DFT results

* KAgC2N2 (R-3m, #166): TASK electron effective mass m* 1.01 m₀
* Y2Mn3NiSi4 (P-4m2, #115): PBEsol C33 215.8 GPa, C44 102.2 GPa, largest single-site spin moment (m_max) 2.018 μB, Poisson's ratio (Hill) 0.266, polycrystalline longitudinal sound velocity 6.690 km/s, shear sound speed (polycrystalline) 3.780 km/s
* CuCd2InS4 (Cm, #8): HSE12 reflectivity at 589 nm 19.01 %, refractive index at 589 nm 2.494, extinction coefficient at 589 nm 0.330, refractive index at 193 nm 2.827, extinction coefficient at 193 nm 1.187
* LaAu2Cu2 (I4/mmm, #139): GAM (remark: doubtful: it relaxed to a cell whose proportions differ from the given one's by over 8%) computed band gap E_g 0.00 eV
* CoNi3Pd4 (R3m, #160), in the unit cell of CoNi3Cu4: PBEsol magnetic moment 0.59 μ_B/atom
* LiN3 (R-3m, #166): GW (G0W0@r2SCAN) computed direct band gap 7.841 eV
* TaPt2S2Se4 (P3m1, #156), in the unit cell of TaSn2S2Se4: LDA N(E) within ~0.2 eV of E_F 0.282 states/eV per atom
* CoIr3 (I4/mmm, #139), in the unit cell of CoPt3: PBEsol mean nearest-neighbour (NN) spacing 2.702 angstrom, ⟨d⟩ from the Ir site to its 12 NNs 2.708 angstrom